Computed values

DFT (PBEsol) predicts that the step edge parallel to [$\bar{1}$2$\bar{1}$0] between (10$\bar{1}$0) terraces of Co (space group #194) (unreconstructed, terrace ending in a close pair of planes, one layer high, from the vicinal (40-41) surface with terraces 15.8 Å wide, second lowest-energy edge termination in PBEsol, whose least coordinated atom is Co with 6 neighbours, for the Co atom with 6 neighbours within 2.92 Å) has an outward displacement from the bulk position normal to the vicinal surface of -0.21 Å, a mean bond strain with respect to the bulk crystal of -3.2 %, a centre of the occupied d band (ε$_d$ − E$_F$) of -1.98 eV and an on-site magnetic moment m of 1.84 μB.